r2SCAN meta-GGA predicts that IrCuGaAl in Cmme has a plasma frequency of 2.29 eV, a rms Fermi velocity of 5.51 ×10⁵ m/s, a resistivity times mean free path of 58.4 ×10⁻¹⁶ Ω m², a lowest plasma frequency of 2.12 eV, a highest plasma frequency of 2.40 eV and a resistivity times mean free path along best axis of 47.0 ×10⁻¹⁶ Ω m². r2SCAN+rVV10 predicts that Sc$_{4}$BiSb$_{3}$ in I4/mmm, tetragonal has a plasma frequency of 2.52 eV, a rms Fermi velocity of 6.48 ×10⁵ m/s, a resistivity times mean free path of 52.1 ×10⁻¹⁶ Ω m², a lowest plasma frequency of 2.46 eV, a highest plasma frequency of 2.62 eV and a resistivity times mean free path along best axis of 48.2 ×10⁻¹⁶ Ω m². r2SCAN meta-GGA predicts that La$_{2}$IrPt$_{4}$Ga$_{3}$ in P$\bar{4}$m2, tetragonal has a plasma frequency of 3.30 eV, a rms Fermi velocity of 3.34 ×10⁵ m/s, a resistivity times mean free path of 16.4 ×10⁻¹⁶ Ω m², a lowest plasma frequency of 2.57 eV, a highest plasma frequency of 3.61 eV and a resistivity times mean free path along best axis of 14.4 ×10⁻¹⁶ Ω m². r2SCAN meta-GGA predicts that BaN$_{2}$F in Pmmn, orthorhombic has a plasma frequency of 0.44 eV, a rms Fermi velocity of 1.94 ×10⁵ m/s, a resistivity times mean free path of 529 ×10⁻¹⁶ Ω m², a lowest plasma frequency of 0.12 eV, a highest plasma frequency of 0.67 eV and a resistivity times mean free path along best axis of 253 ×10⁻¹⁶ Ω m². r2SCAN meta-GGA predicts that LaZrIr2Zn in I-4m2 has a plasma frequency of 3.48 eV, a rms Fermi velocity of 4.41 ×10⁵ m/s, a resistivity times mean free path of 19.1 ×10⁻¹⁶ Ω m², a lowest plasma frequency of 3.41 eV, a highest plasma frequency of 3.62 eV and a resistivity times mean free path along best axis of 17.7 ×10⁻¹⁶ Ω m². r2SCAN meta-GGA gives LaCu12Be in Fm-3c a plasma frequency of 4.70 eV, a rms Fermi velocity of 5.92 ×10⁵ m/s and a resistivity times mean free path of 14.4 ×10⁻¹⁶ Ω m². r2SCAN meta-GGA gives CuAg$_{4}$S$_{2}$ in R$\bar{3}$m, rhombohedral a plasma frequency of 3.47 eV, a rms Fermi velocity of 4.80 ×10⁵ m/s, a resistivity times mean free path of 20.8 ×10⁻¹⁶ Ω m², a lowest plasma frequency of 3.27 eV, a highest plasma frequency of 3.83 eV and a resistivity times mean free path along best axis of 17.0 ×10⁻¹⁶ Ω m². r2SCAN+rVV10 gives TiV$_{2}$S$_{6}$ in C2/m, monoclinic a plasma frequency of 1.43 eV, a rms Fermi velocity of 2.39 ×10⁵ m/s, a resistivity times mean free path of 68.3 ×10⁻¹⁶ Ω m², a lowest plasma frequency of 0.32 eV, a highest plasma frequency of 1.78 eV and a resistivity times mean free path along best axis of 42.6 ×10⁻¹⁶ Ω m². r2SCAN meta-GGA gives ScMnPdPt in Pmmm, orthorhombic a plasma frequency of 4.32 eV, a rms Fermi velocity of 4.87 ×10⁵ m/s, a resistivity times mean free path of 14.1 ×10⁻¹⁶ Ω m², a lowest plasma frequency of 3.27 eV, a highest plasma frequency of 5.68 eV and a resistivity times mean free path along best axis of 9.30 ×10⁻¹⁶ Ω m². r2SCAN meta-GGA gives Zr$_{6}$AlO in R$\bar{3}$, rhombohedral a plasma frequency of 2.47 eV, a rms Fermi velocity of 2.26 ×10⁵ m/s, a resistivity times mean free path of 19.2 ×10⁻¹⁶ Ω m², a lowest plasma frequency of 2.22 eV, a highest plasma frequency of 2.91 eV and a resistivity times mean free path along best axis of 13.9 ×10⁻¹⁶ Ω m². r2SCAN meta-GGA gives Y$_{2}$AgIn$_{2}$ in P4/mbm, tetragonal a plasma frequency of 3.40 eV, a rms Fermi velocity of 4.21 ×10⁵ m/s, a resistivity times mean free path of 19.4 ×10⁻¹⁶ Ω m², a lowest plasma frequency of 3.25 eV, a highest plasma frequency of 3.47 eV and a resistivity times mean free path along best axis of 19.0 ×10⁻¹⁶ Ω m². r2SCAN meta-GGA predicts that Sc$_{4}$Ti$_{2}$Sn$_{3}$C$_{3}$ in C2/c, monoclinic has a plasma frequency of 3.19 eV, a rms Fermi velocity of 4.51 ×10⁵ m/s, a resistivity times mean free path of 24.5 ×10⁻¹⁶ Ω m², a lowest plasma frequency of 1.57 eV, a highest plasma frequency of 3.78 eV and a resistivity times mean free path along best axis of 18.0 ×10⁻¹⁶ Ω m².